First-principles data

When ZnGaAsS (space group R3m) (temperature: 700) is calculated with r2SCAN+rVV10, the largest eigenvalue of κ_lat (r2SCAN, phonon BTE, T = 700 K) is 8.28 W/m-K, the κ_L (avg., isotopically pure, 700 K, r2SCAN-BTE) is 8.23 W/m-K, the Γ_4ph/Γ_total of heat-carrying phonons at 700 K (r2SCAN, BTE) is 21.0 %, the phonon MFP at 50% of cumulative κ_L at 700 K from the Boltzmann transport equation with r2SCAN is 75.3 nm, the lattice thermal conductivity along the a axis at 700 K from the Boltzmann transport equation with r2SCAN is 8.28 W/m-K and the κ_lat,b (700 K, BTE, r2SCAN) is 8.28 W/m-K.